Simulation summary

We ran RPBE on an O vacancy near the interface of SiO2 on Si(001) (model 2) (1.4 Å into the amorphous SiO2 from interface 1, total charge 0, reaction: Si-Si + H2O → Si-OH + H-Si) (remark: one path at one site in one model; the reactants have a lower arrangement; not checked against measurements) and found that its energy of the initial state with respect to the neutral site plus free H₂O is 0.62 eV.
We ran HISS on a regular Zn-O bond near the interface of amorphous SiO2 on amorphous InGaZnO4 (model 2) (0.1 Å into the amorphous SiO2 from interface 1, total charge 0, reaction: Zn-O + H2O → Zn-OH + H-O) (remark: one path at one site in one model; not checked against measurements) and found that its energy of the initial state with respect to the neutral site plus free H₂O is 0.62 eV, its ETS relative to neutral site + H₂O(g) is 0.70 eV and its ΔEFS vs. neutral site + H₂O(g) is -0.01 eV.